Calculated properties

At the DFT (r2SCAN) level, the recoil ejection of HfCl2 from the surface of amorphous HfO2 with 6.7 OH per nm², then modified (added HCl: 5.0 per nm²) (Hf at z_top − 1.85 Å (z_top = highest atom), HfCl2 kicked as one unit along the outward normal, bonded to the surface via 4 Hf-O and 1 Hf-Cl, A = 1.19 nm², T = 0 K) (remark: a learned potential made the glass; on a coarse k-mesh that may miss the band edges) shows a computed band gap Eg of the slab prior to recoil of 4.38 eV.